Relaxed structures from a DFT study of interstitial C near the interface of SiO2 on the polar faces of 4H-SiC (model 3)

They can include metastable forms and reference structures, such as a clean host or a free molecule. Learned potentials proposed many of the starting structures, and made any amorphous part.

A periodic cell (C92H8O62Si119, charge -2), relaxed in r2SCAN:
281
Lattice="11.0972 0 0 -0.4268 11.089 0 -0.2774 0.1456 26.3739" pbc="T T T"
C 4.125 4.48 0.569
C 3.27 7.478 0.563
C 0.032 0.048 0.746
C 8.028 0.782 0.669
C 5.025 1.514 0.686
C 1.95 2.183 0.748
C 10.126 3.01 0.73
C 7.129 3.757 0.661
C 1.147 5.218 0.726
C 6.301 6.702 0.748
C 5.505 9.635 0.671
C 9.282 5.961 0.771
C 0.33 8.171 0.782
C 8.509 8.979 0.825
C 2.41 10.406 0.824
Si 3.712 2.744 1.228
Si 2.867 5.728 1.25
Si 9.771 1.262 1.284
Si 6.728 2.021 1.307
Si 0.724 3.504 1.348
Si 8.843 4.239 1.323
Si 5.84 4.973 1.299
Si 8.019 7.196 1.346
Si 5 7.93 1.304
Si 4.18 10.877 1.285
Si -0.119 6.453 1.363
Si 2.031 8.654 1.371
Si 10.233 9.437 1.426
Si 7.17 10.176 1.376
Si 1.623 0.54 1.625
C 3.718 2.754 3.148
C 2.896 5.726 3.12
C 9.725 1.275 3.201
C 6.721 2.013 3.19
C 0.744 3.51 3.232
C 8.84 4.228 3.204
C 5.853 4.968 3.182
C -0.146 6.454 3.217
C 7.995 7.213 3.22
C 5 7.935 3.195
C 2.055 8.654 3.23
C 7.159 10.158 3.241
C 4.166 10.881 3.194
C 10.175 9.421 3.295
C 1.606 0.539 3.408
Si 6.292 0.292 3.845
Si 8.43 2.507 3.833
Si 5.426 3.247 3.81
Si 2.461 4.02 3.834
Si 7.566 5.47 3.83
Si 4.561 6.201 3.816
Si 6.705 8.422 3.848
Si 3.335 1.042 3.88
Si 0.313 1.805 3.909
Si 10.553 4.749 3.871
Si 1.543 6.914 3.915
Si 9.713 7.69 3.901
Si 3.721 9.155 3.855
Si 8.879 10.648 3.88
Si 0.776 9.853 3.983
C 1.618 6.216 5.608
C 1.133 7.638 5.649
C 6.291 0.293 5.74
C 8.41 2.497 5.733
C 5.45 3.238 5.717
C 2.52 3.851 5.731
C 10.476 4.732 5.746
C 7.558 5.464 5.728
C 4.619 6.189 5.726
C 6.657 8.434 5.741
C 3.338 1.008 5.773
C 0.291 1.86 5.786
C 9.576 7.708 5.769
C 3.725 9.183 5.761
C 0.694 10.096 5.84
C 8.845 10.657 5.768
Si 6.72 2.01 6.344
Si 8.829 4.229 6.343
Si 5.877 4.968 6.34
Si -0.115 6.503 6.335
Si 1.579 0.659 6.407
Si 9.705 1.294 6.371
Si 3.771 2.703 6.368
Si 0.748 3.589 6.355
Si 2.989 5.539 6.393
Si 7.937 7.204 6.357
Si 4.967 7.923 6.364
Si 1.986 8.906 6.449
Si 10.131 9.406 6.392
Si 7.141 10.144 6.359
Si 4.175 10.879 6.378
C 6.724 2.018 8.239
C 8.865 4.249 8.239
C 5.869 4.978 8.243
C 1.607 0.589 8.316
C 9.716 1.289 8.259
C 3.749 2.766 8.266
C 0.765 3.534 8.266
C 2.915 5.714 8.289
C -0.083 6.488 8.259
C 7.996 7.202 8.256
C 5.006 7.934 8.263
C 2.046 8.721 8.332
C 10.14 9.428 8.3
C 7.153 10.142 8.259
C 4.168 10.898 8.275
Si 7.161 3.754 8.836
Si 10.992 0.066 8.916
Si 8.012 0.784 8.855
Si 5.012 1.536 8.879
Si 2.043 2.309 8.916
Si 10.153 3.018 8.858
Si 4.169 4.484 8.902
Si 1.185 5.259 8.873
Si 9.309 5.988 8.852
Si 6.302 6.71 8.865
Si 3.305 7.448 8.902
Si 0.331 8.204 8.909
Si 8.443 8.914 8.905
Si 5.443 9.657 8.88
Si 2.461 10.433 8.935
C 8.006 0.775 10.739
C 7.165 3.758 10.709
C -0.111 0.074 10.844
C 5.001 1.539 10.772
C 2.049 2.306 10.839
C 10.154 3.002 10.753
C 4.155 4.49 10.801
C 1.18 5.254 10.805
C 9.321 5.992 10.759
C 6.314 6.718 10.755
C 3.298 7.442 10.833
C 8.455 8.912 10.835
C 5.443 9.655 10.777
C 2.458 10.428 10.834
C 0.338 8.222 10.861
Si 6.728 2.027 11.288
Si 8.886 4.256 11.302
Si 5.88 4.989 11.314
Si 1.607 0.576 11.441
Si 9.672 1.302 11.417
Si 0.744 3.533 11.405
Si -0.082 6.49 11.445
Si 8.026 7.165 11.424
Si 5.021 7.924 11.388
Si 7.157 10.143 11.384
Si 4.176 10.899 11.399
Si 3.765 2.785 11.472
Si 2.872 5.71 11.463
Si 2.048 8.708 11.483
Si 10.152 9.444 11.501
C 6.722 2.008 13.105
C 8.911 4.267 13.134
C 5.862 4.998 13.137
C 1.608 0.603 13.334
C 0.713 3.532 13.298
C 5.03 7.893 13.272
C 7.143 10.121 13.269
C 4.195 10.893 13.29
C 9.617 1.312 13.356
C 2.868 5.688 13.444
C -0.059 6.5 13.383
C 8.032 7.122 13.366
C 2.083 8.734 13.438
C 3.797 2.792 13.466
C 10.157 9.472 13.482
Si 6.327 0.344 13.777
Si 0.242 1.809 13.842
Si 6.744 8.362 13.843
Si 3.364 1.036 13.924
Si 8.292 2.667 13.861
Si 5.654 3.311 13.9
Si 10.519 4.774 13.88
Si 7.544 5.279 13.884
Si 4.634 6.151 13.862
Si 2.392 3.928 14.044
Si 1.651 7.006 14.032
Si 9.72 7.695 14.012
Si 3.856 9.171 13.967
Si 8.783 10.672 13.995
Si 0.806 10.004 14.066
C 7.176 3.741 15.119
O 6.443 0.559 15.401
O 0.091 1.875 15.461
O 10.226 4.842 15.522
O 4.85 5.957 15.483
H 9.706 7.66 15.498
O 6.709 8.262 15.476
O 3.424 0.856 15.553
O 4.224 9.148 15.611
O 8.463 10.688 15.64
O 2.051 3.649 15.691
O 1.767 7.194 15.682
O 1.009 10.251 15.724
H 7.187 3.734 16.204
Si 1.014 2.655 16.524
Si 5.552 8.752 16.496
Si 7.113 11.107 16.453
Si 2.395 0.175 16.594
Si 10.52 4.887 17.103
Si 4.715 6.057 17.075
Si 1.867 6.757 17.232
O 1.702 1.452 17.348
O 6.306 9.955 17.29
O 7.913 1.203 17.471
O 0 3.431 17.523
O 0.598 5.867 17.53
O 3.184 5.881 17.509
O 5.22 7.54 17.519
O 5.519 4.867 17.797
O 2.725 10.533 17.81
O 9.324 5.498 18.02
O 1.83 7.86 18.418
Si 7.608 1.667 18.965
O 7.051 3.183 19.015
Si 5.734 4.103 19.201
Si 9.633 6.266 19.443
O 10.511 7.649 19.429
Si 2.588 10.528 19.42
O 4.479 3.165 19.614
O 6.527 0.687 19.689
Si 0.916 8.218 19.72
O 9.001 1.598 19.788
O 1.162 9.832 19.837
O 3.842 9.615 19.912
O 8.182 6.67 20.011
O 3.072 0.935 20.055
O 5.98 5.218 20.342
O 10.429 5.163 20.344
O 5.894 7.874 20.504
Si 3.85 2.18 20.751
Si 6.777 6.551 20.793
Si 4.785 8.931 21.037
O 1.364 7.624 21.167
Si 6.279 0.604 21.305
Si 9.057 1.683 21.398
O 5.024 1.546 21.672
O 2.914 3.053 21.723
O 5.585 10.16 21.747
O 9.42 3.185 21.824
Si 10.36 4.493 21.816
O 10.121 0.644 22.006
O 7.6 1.243 21.98
O 3.822 8.116 22.03
O 2.79 5.695 22.069
Si 2.473 7.271 22.302
O 0.698 4.137 22.435
O 7.107 6.38 22.368
Si 2.302 4.251 22.618
O 9.644 5.576 22.75
O 8.739 9.63 23.257
Si 8.258 5.99 23.432
Si 9.498 11.051 23.459
O 2.015 7.6 23.847
O -0.13 11.028 24.114
O 2.726 4.171 24.183
O 8.666 7.275 24.295
Si 8.054 8.737 24.431
O 9.015 0.836 24.452
O 7.791 4.876 24.467
O 6.448 8.609 24.507
O 5.299 4.151 24.565
O 7.123 2.414 24.652
O 4.066 6.398 24.718
O 3.966 9.102 24.663
O 5.963 11.088 24.655
Si 3.931 4.816 25.099
Si 3.17 7.726 25.056
Si 7.584 0.984 25.202
Si 6.76 3.867 25.193
Si 5.383 9.664 25.2
Si 0.815 0.402 25.574
O 1.338 1.982 25.693
O 8.535 9.435 25.791
O 1.75 10.574 25.767
H 4.757 1.635 25.961
H 9.89 3.178 26.006
H 0.806 5.348 26.001
H 6.037 6.846 26.027
H 9.025 6.112 26.059
H 0.045 8.343 26.059

A periodic cell (C92H8O62Si119, charge -1, net moment 1 μB), relaxed in r2SCAN:
281
Lattice="11.0972 0 0 -0.4268 11.089 0 -0.2774 0.1456 26.3739" pbc="T T T"
C 3.256 7.478 0.548
C 7.107 3.752 0.644
C 4.109 4.477 0.559
C 0.023 0.047 0.735
C 8.015 0.781 0.663
C 5.007 1.518 0.688
C 1.938 2.179 0.749
C 10.111 3.005 0.72
C 1.136 5.202 0.67
C 9.218 5.944 0.687
C 6.275 6.703 0.739
C 0.312 8.174 0.718
C 5.49 9.638 0.666
C 8.49 8.973 0.811
C 2.401 10.41 0.809
Si 3.695 2.748 1.229
Si 2.854 5.724 1.21
Si -0.18 6.434 1.211
Si 9.759 1.258 1.27
Si 6.714 2.021 1.295
Si 0.71 3.497 1.328
Si 8.817 4.232 1.297
Si 5.824 4.971 1.284
Si 7.993 7.19 1.321
Si 4.982 7.934 1.292
Si 2.013 8.659 1.323
Si 4.17 10.88 1.277
Si 10.218 9.433 1.391
Si 7.157 10.176 1.364
Si 1.611 0.53 1.617
C -0.229 6.418 3.046
C 2.882 5.731 3.097
C 9.72 1.269 3.193
C 6.708 2.014 3.183
C 3.699 2.769 3.161
C 0.738 3.498 3.221
C 8.821 4.218 3.186
C 5.837 4.971 3.171
C 7.979 7.208 3.204
C 4.989 7.942 3.19
C 2.037 8.649 3.195
C 7.154 10.159 3.234
C 4.155 10.887 3.19
C 10.171 9.412 3.271
C 1.603 0.518 3.409
Si 1.474 6.888 3.635
Si 6.288 0.296 3.839
Si 8.421 2.5 3.821
Si 5.419 3.253 3.807
Si 2.437 4.047 3.828
Si 10.54 4.738 3.816
Si 7.556 5.464 3.817
Si 4.562 6.213 3.81
Si 9.708 7.673 3.836
Si 6.7 8.425 3.836
Si 3.715 9.161 3.849
Si 3.33 1.051 3.877
Si 0.31 1.787 3.897
Si 0.774 9.827 3.949
Si 8.878 10.641 3.863
C 1.087 6.777 5.296
C 6.321 0.313 5.737
C 8.418 2.485 5.725
C 5.446 3.251 5.716
C 2.478 4.042 5.747
C 10.48 4.667 5.724
C 7.588 5.458 5.722
C 4.692 6.2 5.712
C 9.591 7.706 5.742
C 6.692 8.444 5.733
C 3.332 1.061 5.772
C 0.328 1.798 5.782
C 3.797 9.257 5.752
C 0.779 9.887 5.834
C 8.88 10.645 5.757
C 2.134 7.127 6.158
Si 6.726 2.021 6.346
Si 8.829 4.2 6.346
Si 5.91 4.966 6.343
Si -0.296 6.414 6.301
Si 1.612 0.561 6.404
Si 9.719 1.283 6.372
Si 3.743 2.785 6.372
Si 0.752 3.547 6.365
Si 7.942 7.204 6.357
Si 5.009 7.951 6.357
Si 10.143 9.387 6.395
Si 7.163 10.152 6.359
Si 4.206 10.94 6.382
Si 3.077 5.68 6.481
Si 2.158 8.837 6.545
C 6.734 2.026 8.239
C 8.878 4.246 8.239
C 5.883 4.979 8.247
C -0.073 6.487 8.222
C 1.617 0.572 8.31
C 9.727 1.285 8.256
C 3.751 2.775 8.267
C 0.771 3.527 8.266
C 8.009 7.203 8.252
C 5.015 7.939 8.262
C 10.152 9.422 8.296
C 7.166 10.145 8.257
C 4.18 10.913 8.279
C 2.946 5.696 8.361
C 2.072 8.752 8.411
Si 7.173 3.757 8.846
Si 11.001 0.062 8.925
Si 8.02 0.787 8.861
Si 5.023 1.546 8.885
Si 2.05 2.301 8.92
Si 10.16 3.011 8.868
Si 4.191 4.471 8.941
Si 1.201 5.251 8.891
Si 9.314 5.986 8.863
Si 6.312 6.712 8.873
Si 0.348 8.209 8.929
Si 8.451 8.917 8.911
Si 5.454 9.665 8.886
Si 3.324 7.451 8.952
Si 2.48 10.454 8.978
C 8.016 0.777 10.741
C 7.179 3.761 10.715
C -0.098 0.073 10.846
C 5.013 1.544 10.776
C 2.06 2.305 10.839
C 10.164 3 10.756
C 4.175 4.484 10.828
C 1.187 5.256 10.809
C 9.334 5.992 10.76
C 6.327 6.72 10.76
C 8.466 8.912 10.835
C 5.454 9.659 10.781
C 3.316 7.444 10.862
C 0.349 8.218 10.867
C 2.475 10.442 10.862
Si 6.74 2.03 11.297
Si 8.898 4.256 11.311
Si 5.896 4.99 11.332
Si 9.682 1.301 11.426
Si 0.754 3.531 11.413
Si 8.038 7.166 11.434
Si 5.038 7.928 11.407
Si 7.168 10.146 11.391
Si 4.192 10.906 11.417
Si 1.617 0.581 11.459
Si 3.778 2.783 11.492
Si 2.886 5.708 11.482
Si -0.072 6.49 11.46
Si 2.063 8.713 11.502
Si 10.162 9.444 11.512
C 6.734 2.01 13.111
C 8.923 4.269 13.138
C 5.878 5.002 13.15
C 1.617 0.607 13.345
C 0.725 3.533 13.301
C 5.045 7.896 13.284
C 7.156 10.123 13.273
C 4.21 10.896 13.302
C 9.629 1.312 13.357
C -0.048 6.502 13.387
C 8.046 7.123 13.369
C 2.094 8.736 13.448
C 3.808 2.791 13.478
C 2.878 5.688 13.451
C 10.169 9.473 13.483
Si 6.341 0.346 13.788
Si 3.375 1.036 13.939
Si 0.251 1.812 13.852
Si 8.305 2.668 13.868
Si 5.668 3.313 13.912
Si 10.532 4.775 13.887
Si 7.559 5.281 13.896
Si 4.646 6.154 13.874
Si 6.759 8.364 13.854
Si 1.662 7.008 14.043
Si 9.732 7.697 14.019
Si 3.87 9.173 13.982
Si 8.795 10.674 14.003
Si 2.401 3.928 14.057
Si 0.816 10.007 14.077
C 7.193 3.741 15.127
O 6.458 0.561 15.407
O 0.091 1.883 15.466
O 10.235 4.844 15.522
O 4.854 5.958 15.49
H 9.719 7.662 15.504
O 6.726 8.261 15.484
O 3.431 0.851 15.564
O 4.241 9.147 15.62
O 8.476 10.69 15.643
O 2.054 3.65 15.697
O 1.771 7.195 15.688
O 1.01 10.254 15.729
H 7.206 3.732 16.212
Si 1.014 2.658 16.534
Si 5.569 8.749 16.508
Si 7.127 11.108 16.462
Si 2.396 0.176 16.605
Si 10.521 4.89 17.108
Si 4.72 6.056 17.083
Si 1.868 6.76 17.241
O 6.322 9.954 17.296
O 1.702 1.454 17.352
O 7.92 1.209 17.473
O -0.004 3.432 17.527
O 0.604 5.864 17.534
O 3.189 5.89 17.517
O 5.237 7.535 17.525
O 5.517 4.854 17.789
O 2.721 10.531 17.818
O 9.319 5.507 18.008
O 1.822 7.868 18.419
Si 7.606 1.667 18.967
O 7.046 3.182 19.02
Si 5.725 4.098 19.199
Si 9.619 6.271 19.435
O 10.499 7.652 19.424
Si 2.575 10.53 19.428
O 4.47 3.162 19.612
O 6.526 0.683 19.688
Si 0.901 8.224 19.718
O 8.999 1.601 19.789
O 1.146 9.836 19.839
O 3.827 9.617 19.92
O 8.165 6.673 19.994
O 3.059 0.937 20.06
O 5.962 5.223 20.332
O 10.411 5.164 20.333
O 5.879 7.88 20.492
Si 3.843 2.179 20.752
Si 6.761 6.557 20.775
Si 4.774 8.933 21.038
O 1.351 7.625 21.163
Si 6.273 0.601 21.302
Si 9.048 1.687 21.397
O 5.02 1.545 21.67
O 2.908 3.051 21.727
O 9.403 3.189 21.827
Si 10.346 4.495 21.804
O 5.576 10.159 21.751
O 10.119 0.654 22.005
O 7.596 1.236 21.983
O 3.814 8.114 22.033
O 2.782 5.693 22.065
Si 2.463 7.269 22.289
O 0.683 4.139 22.424
O 7.09 6.39 22.351
Si 2.286 4.251 22.606
O 9.632 5.58 22.741
O 8.727 9.634 23.249
Si 8.241 5.993 23.407
Si 9.489 11.053 23.449
O 2.005 7.593 23.841
O -0.137 11.024 24.108
O 2.698 4.176 24.18
O 8.647 7.274 24.28
O 7.761 4.878 24.44
Si 8.04 8.736 24.414
O 9.015 0.831 24.458
O 6.434 8.609 24.506
O 7.119 2.412 24.643
O 5.273 4.13 24.555
O 4.064 6.393 24.716
O 3.951 9.104 24.66
O 5.951 11.09 24.653
Si 3.163 7.723 25.034
Si 3.913 4.809 25.08
Si 7.577 0.982 25.19
Si 6.742 3.864 25.169
Si 5.37 9.666 25.189
Si 0.809 0.407 25.559
O 1.331 1.986 25.695
O 8.519 9.432 25.781
O 1.751 10.589 25.753
H 0.846 5.273 25.946
H 4.731 1.649 25.963
H 9.878 3.171 25.995
H 8.857 6.063 25.981
H 6.009 6.849 26.018
H 0.044 8.402 25.997

A periodic cell (C92H8O62Si119, charge -1, net moment 1 μB), relaxed in r2SCAN:
281
Lattice="11.0972 0 0 -0.4268 11.089 0 -0.2774 0.1456 26.3739" pbc="T T T"
C 3.256 7.478 0.548
C 7.107 3.753 0.644
C 4.109 4.477 0.559
C 0.023 0.047 0.735
C 8.015 0.782 0.663
C 5.007 1.518 0.688
C 1.938 2.179 0.75
C 10.111 3.005 0.72
C 1.136 5.202 0.671
C 9.218 5.944 0.687
C 6.275 6.703 0.739
C 0.312 8.174 0.718
C 5.49 9.638 0.666
C 8.49 8.974 0.811
C 2.401 10.41 0.809
Si 3.695 2.748 1.229
Si 2.854 5.724 1.21
Si -0.179 6.434 1.211
Si 9.759 1.258 1.27
Si 6.714 2.021 1.296
Si 0.71 3.497 1.329
Si 8.817 4.232 1.297
Si 5.824 4.971 1.284
Si 7.993 7.19 1.321
Si 4.982 7.934 1.292
Si 2.014 8.659 1.323
Si 4.17 10.88 1.277
Si 10.218 9.433 1.391
Si 7.157 10.177 1.364
Si 1.611 0.53 1.617
C -0.229 6.419 3.047
C 2.883 5.731 3.097
C 9.721 1.269 3.193
C 6.708 2.015 3.183
C 3.699 2.77 3.162
C 0.738 3.498 3.221
C 8.821 4.218 3.186
C 5.838 4.971 3.171
C 7.979 7.208 3.204
C 4.989 7.942 3.19
C 2.037 8.649 3.195
C 7.154 10.159 3.234
C 4.155 10.887 3.19
C 10.171 9.412 3.271
C 1.604 0.518 3.409
Si 1.474 6.888 3.635
Si 6.288 0.296 3.84
Si 8.421 2.5 3.821
Si 5.419 3.253 3.807
Si 2.438 4.047 3.828
Si 10.54 4.738 3.816
Si 7.557 5.464 3.817
Si 4.562 6.213 3.81
Si 9.708 7.673 3.836
Si 6.701 8.426 3.836
Si 3.715 9.162 3.849
Si 3.33 1.051 3.877
Si 0.31 1.787 3.897
Si 0.774 9.827 3.949
Si 8.878 10.641 3.863
C 1.087 6.777 5.296
C 6.321 0.313 5.737
C 8.418 2.485 5.725
C 5.446 3.251 5.716
C 2.478 4.042 5.747
C 10.48 4.667 5.724
C 7.588 5.458 5.723
C 4.692 6.2 5.712
C 9.591 7.706 5.742
C 6.692 8.444 5.733
C 3.332 1.061 5.772
C 0.329 1.798 5.782
C 3.798 9.257 5.752
C 0.779 9.887 5.834
C 8.881 10.645 5.757
C 2.134 7.127 6.158
Si 6.726 2.021 6.346
Si 8.83 4.2 6.347
Si 5.91 4.967 6.343
Si -0.296 6.414 6.301
Si 1.612 0.561 6.404
Si 9.719 1.283 6.372
Si 3.744 2.785 6.372
Si 0.752 3.547 6.365
Si 7.942 7.205 6.357
Si 5.009 7.951 6.357
Si 10.144 9.387 6.395
Si 7.163 10.152 6.359
Si 4.207 10.94 6.382
Si 3.077 5.68 6.481
Si 2.158 8.837 6.545
C 6.734 2.026 8.239
C 8.878 4.246 8.239
C 5.883 4.979 8.247
C -0.073 6.487 8.222
C 1.617 0.572 8.31
C 9.727 1.285 8.257
C 3.751 2.775 8.267
C 0.771 3.527 8.266
C 8.009 7.203 8.252
C 5.015 7.939 8.262
C 10.152 9.422 8.296
C 7.166 10.145 8.257
C 4.181 10.913 8.279
C 2.946 5.696 8.361
C 2.072 8.752 8.411
Si 7.174 3.757 8.847
Si 11.002 0.062 8.925
Si 8.021 0.787 8.861
Si 5.023 1.546 8.886
Si 2.05 2.301 8.92
Si 10.16 3.011 8.868
Si 4.191 4.471 8.941
Si 1.201 5.252 8.891
Si 9.314 5.986 8.863
Si 6.312 6.712 8.873
Si 0.348 8.21 8.929
Si 8.451 8.917 8.911
Si 5.454 9.665 8.886
Si 3.324 7.451 8.952
Si 2.48 10.454 8.978
C 8.017 0.777 10.741
C 7.179 3.761 10.715
C -0.098 0.073 10.846
C 5.014 1.545 10.776
C 2.06 2.305 10.839
C 10.165 3.001 10.756
C 4.175 4.484 10.828
C 1.187 5.256 10.809
C 9.334 5.992 10.76
C 6.327 6.72 10.76
C 8.466 8.913 10.835
C 5.454 9.659 10.781
C 3.316 7.445 10.862
C 0.349 8.218 10.867
C 2.475 10.442 10.862
Si 6.74 2.03 11.297
Si 8.898 4.256 11.311
Si 5.897 4.991 11.332
Si 9.682 1.301 11.426
Si 0.754 3.532 11.413
Si 8.038 7.167 11.434
Si 5.038 7.928 11.407
Si 7.168 10.146 11.391
Si 4.192 10.906 11.417
Si 1.618 0.581 11.459
Si 3.778 2.783 11.492
Si 2.886 5.708 11.482
Si -0.071 6.49 11.46
Si 2.063 8.714 11.502
Si 10.162 9.445 11.512
C 6.734 2.01 13.111
C 8.924 4.269 13.138
C 5.878 5.002 13.15
C 1.618 0.607 13.345
C 0.725 3.533 13.301
C 5.046 7.896 13.284
C 7.156 10.123 13.273
C 4.21 10.896 13.302
C 9.629 1.312 13.357
C -0.048 6.502 13.387
C 8.046 7.123 13.369
C 2.094 8.737 13.448
C 3.809 2.792 13.478
C 2.878 5.688 13.451
C 10.169 9.473 13.484
Si 6.341 0.346 13.788
Si 3.375 1.036 13.939
Si 0.251 1.812 13.852
Si 8.305 2.668 13.868
Si 5.668 3.313 13.912
Si 10.532 4.775 13.887
Si 7.559 5.281 13.896
Si 4.646 6.154 13.874
Si 6.759 8.364 13.854
Si 1.662 7.008 14.043
Si 9.732 7.697 14.019
Si 3.87 9.173 13.982
Si 8.795 10.674 14.003
Si 2.402 3.928 14.057
Si 0.816 10.007 14.077
C 7.194 3.741 15.127
O 6.458 0.561 15.407
O 0.091 1.883 15.466
O 10.235 4.844 15.522
O 4.854 5.958 15.489
H 9.719 7.663 15.504
O 6.726 8.261 15.484
O 3.431 0.851 15.564
O 4.241 9.147 15.62
O 8.476 10.69 15.643
O 2.054 3.65 15.697
O 1.772 7.196 15.688
O 1.01 10.254 15.729
H 7.206 3.732 16.213
Si 1.014 2.658 16.534
Si 5.569 8.75 16.508
Si 7.127 11.108 16.462
Si 2.396 0.176 16.605
Si 10.521 4.89 17.107
Si 4.72 6.056 17.083
Si 1.868 6.761 17.241
O 6.322 9.954 17.296
O 1.702 1.455 17.352
O 7.921 1.209 17.473
O -0.003 3.433 17.527
O 0.604 5.865 17.533
O 3.189 5.89 17.517
O 5.236 7.535 17.525
O 5.517 4.854 17.789
O 2.721 10.531 17.818
O 9.319 5.507 18.008
O 1.822 7.868 18.419
Si 7.606 1.667 18.967
O 7.046 3.183 19.02
Si 5.725 4.098 19.199
Si 9.619 6.271 19.434
O 10.499 7.653 19.424
Si 2.575 10.53 19.428
O 4.47 3.162 19.612
O 6.527 0.683 19.688
Si 0.902 8.224 19.718
O 8.999 1.601 19.788
O 1.147 9.836 19.839
O 3.827 9.618 19.92
O 8.165 6.674 19.994
O 3.059 0.937 20.06
O 5.963 5.223 20.332
O 10.411 5.164 20.333
O 5.879 7.88 20.491
Si 3.844 2.179 20.752
Si 6.761 6.557 20.774
Si 4.774 8.933 21.038
O 1.351 7.625 21.163
Si 6.274 0.601 21.302
Si 9.048 1.687 21.397
O 5.02 1.545 21.67
O 2.909 3.051 21.727
O 9.403 3.189 21.827
Si 10.346 4.495 21.804
O 5.576 10.159 21.751
O 10.119 0.654 22.005
O 7.596 1.236 21.983
O 3.814 8.114 22.033
O 2.782 5.693 22.065
Si 2.463 7.269 22.289
O 0.683 4.139 22.424
O 7.09 6.391 22.351
Si 2.286 4.251 22.606
O 9.632 5.58 22.741
O 8.727 9.634 23.249
Si 8.241 5.993 23.407
Si 9.49 11.053 23.449
O 2.005 7.593 23.841
O -0.137 11.024 24.108
O 2.698 4.176 24.18
O 8.648 7.274 24.28
O 7.76 4.878 24.44
Si 8.04 8.736 24.414
O 9.015 0.831 24.458
O 6.434 8.609 24.505
O 7.12 2.412 24.643
O 5.273 4.129 24.555
O 4.064 6.393 24.716
O 3.952 9.104 24.66
O 5.952 11.09 24.653
Si 3.163 7.723 25.034
Si 3.913 4.809 25.08
Si 7.577 0.982 25.19
Si 6.741 3.864 25.169
Si 5.37 9.666 25.189
Si 0.809 0.407 25.559
O 1.331 1.986 25.695
O 8.519 9.432 25.781
O 1.751 10.59 25.753
H 0.847 5.273 25.946
H 4.731 1.649 25.963
H 9.879 3.171 25.996
H 8.857 6.063 25.981
H 6.009 6.849 26.018
H 0.044 8.402 25.997
